Computed values

At the PBEsol level, Ga diffusion along the Σ7 (21-30)[0001] symmetric tilt grain boundary in hcp Ru (remark: the same calculation in r2SCAN missed its lab check; may depend on the cell's width) shows an activation energy including any defect formation (along [0001]) of 2.60 eV, an activation energy in the easiest direction minus the bulk's of -2.33 eV and an activation energy in the easiest direction minus the bulk's, plus the segregation energy of -3.29 eV.
At the DD-PBE0 on HSE06 geometries level, a complex of Zn at the Al position and Y at the Al position in α-aluminum(III) oxide (charge +1, spin 1, about C1 symmetry, nucleus: O with 2 Al at 1.89 to 1.91 Å, 1 Zn at 2.05 Å and 1 Y at 2.12 Å, 2.61 Å from the atom with the most spin) shows an isotropic ¹⁷O hyperfine coupling a of -32.6 MHz, an axial ¹⁷O hyperfine coupling b (A∥ = a + 2b) of -17.4 MHz and a net spin on the atom (in its Voronoi cell) of 0.221 electrons.
According to r²SCAN, an O atom (bonded to 1 In, 1 Ga and 1 Zn; 3.28 Å from the defect) at interstitial H (charge -1; as H on metal; nearest metals Zn at 1.6 Å, Zn at 1.8 Å, Zn at 3.0 Å, Zn at 3.6 Å and Ga at 3.7 Å) in a-In–Ga–Zn–O with cation ratio In:Ga:Zn = 3:1:2 (remark: such values missed their lab check; a learned potential made the glass; usually not the lowest form at this charge; includes a lasting rearrangement of the glass) has a quadrupole coupling C_Q of ¹⁷O of 5.13 MHz and a field-gradient asymmetry η of 0.16.
At the r²SCAN level, an In atom (bonded to 5 O; 3.46 Å from the defect) at interstitial H (charge -1; as H on metal; nearest metals In at 1.8 Å, In at 2.3 Å, In at 2.7 Å, In at 3.0 Å and Ga at 3.2 Å) in a-In–Ga–Zn–O with cation ratio In:Ga:Zn = 3:1:1 (remark: not checked against measurements; a learned potential made the glass; usually not the lowest form at this charge; without the cell's charged background, about 0.2 eV higher per unit of positive charge; with the core hole its sign may differ) shows an initial-state In 1s binding-energy shift (relative to its element's mean in the defect-free film) of -0.45 eV and an initial-state In 1s binding-energy shift (relative to the same atom without the defect) of -0.01 eV.
According to r²SCAN, an In atom (bonded to 5 O at 2.05 to 2.16 Å) in amorphous In2O3 (defect-free, quenched sample 6) (remark: such values missed their lab check, which had only other elements; a learned potential made the glass) has a quadrupole coupling C_Q of ¹¹⁵In of -127 MHz and a field-gradient asymmetry η of 0.75.
According to HSE06, polar o-ZrO2 (Pca21) with 12.5% Al on the cation sublattice in adjacent-site clusters and 3.12% compensating vacancies on the O sublattice (zero external stress, Zr28Al4O62 periodic cell, one domain, index 1 for the long axis and 3 for the polar axis, pointing along P relative to fluorite) (remark: not checked against measurements) has an elastic constant C44 of 73 GPa, an elastic constant C55 of 26 GPa and an elastic constant C66 of 88 GPa.
At the DD-RSH-CAM level, Li at the Ge position in zinc-blende Ge0.5Si0.5 (remark: not converged with the cell's size; may be too deep) shows a transition level above valence band (0/-1) of 0.41 eV and a transition level below conduction band (0/-1) of 0.60 eV.
At the optB86b-vdW level, a WSe2/MoSe2/WSe2 trilayer with AbA BcB CaC stacking (bottom to top) (stacking listed bottom to top, anions in uppercase, layers strained to a common in-plane lattice constant) (remark: not checked against measurements; sensitive to the choice of valence shells) shows an interlayer binding energy (per interface) of 24.90 meV/Å².
At the r2SCAN molecular dynamics level, the recoil ejection of O from the surface of adsorbate-free ZnO(10-10) (wurtzite) (single recoil event of 8.016 eV, O knocked outward at 0° to the surface normal, starting 0.99 Å below the highest atom, 4 O-Zn bonds to the substrate, 1.34 nm² supercell at 0 K) shows a force pulling the O back (at 57.2 fs) of 0.83 eV/Å and a force pulling the O back (at 74.89 fs) of 0.41 eV/Å.
At the HSE06 level, the In-adatom defect on free-standing monolayer PdSe2 in the pentagonal phase (remark: such sites, shapes and spins missed their lab check) shows a net spin moment (charge +1) of 0.0 μB, a distance from the In atom to its nearest neighbour, Pd (charge +1) of 2.92 Å, a height of the In atom above the sheet's outer atomic plane (charge +1) of 1.67 Å, a Bader charge of the In atom (charge +1) of 0.71 e, a net spin moment (charge 0) of 1 μB and a distance from the In atom to its nearest neighbour, Se (charge 0) of 2.91 Å.
At the optB88-vdW//rev-vdW-DF2 level, the reaction Me-amd* → CH3CNCH3* + CH3N* on Sc/Si-terminated ScSi(010) (axes c < a < b) (Me-amd: N,N'-dimethylacetamidinate) (remark: not checked against measurements) shows a reaction energy (each species adsorbed separately) of 0.73 eV.
At the HSE06 level, a complex of Nb at the Hf position and Ba at the Hf position in baddeleyite-type hafnium(IV) oxide (most favourable atomic arrangement for each defect charge) (remark: the supercell may bias an open shell's anisotropy; not checked against measurements) shows a lowest principal value of the elastic dipole (positive if it expands the crystal) (charge -2, Fermi level at the valence band top) of 13.8 eV, a middle principal value of the elastic dipole (positive if it expands the crystal) (charge -2, Fermi level at the valence band top) of 24.0 eV and a highest principal value of the elastic dipole (positive if it expands the crystal) (charge -2, Fermi level at the valence band top) of 34.2 eV.
At the r²SCAN level, a Ga atom (bonded to 4 O; 2.55 Å from the defect) at an O vacancy holding one H (charge +1; as H on metal; the missing O was bonded to 3 Ga; nearest metals Ga at 1.7 Å, Ga at 2.7 Å, Ga at 2.8 Å, Ga at 3.1 Å and Ga at 3.4 Å) in amorphous Ga-Zn oxide (Ga:Zn = 5:1) (remark: not checked against measurements; a learned potential made the glass; without the cell's charged background, about 0.2 eV higher per unit of positive charge; with the core hole its sign may differ) shows an initial-state Ga 1s binding-energy shift (relative to its element's mean in the defect-free film) of -0.26 eV and an initial-state Ga 1s binding-energy shift (relative to the same atom without the defect) of -0.03 eV.
At the optB86b-vdW level, a parallel bilayer of WSi2N4 sliding from AbBcBbA BcCaCcB to AbBcBbA CaAbAaC stacking (strain: -4% biaxial, stacking order: bottom → top, anions: uppercase) (remark: not checked against measurements; this method probably binds layers somewhat too strongly) shows an interlayer binding energy of 27.64 meV/Å², a sliding barrier of 8.51 meV per unit cell and a sliding barrier per area of 1.261 meV/Å².
At the r²SCAN level, an extra Re atom in amorphous Cu50Zr50 (relaxed from the largest voids, mean over sites) (remark: a learned potential made the glass) shows a Bader charge of Re (at rest) of -2.01 e, a Bader volume of Re (at rest) of 26.1 Å³, a magnetic moment of Re (at rest) of 0 μB and a distance from Re to its nearest atom (at rest) of 2.52 Å.
According to rev-vdW-DF2, a supported Ti_3 cluster on bare AlN(10-10) (putative global minimum, unreacted with the surface) (remark: the same calculation in r2SCAN+rVV10 missed its lab check; the intact adatom is only metastable; its magnetic state differs between methods; the flat form isn't level) has a binding energy per atom against isolated adatoms (positive if bound) of 0.43 eV.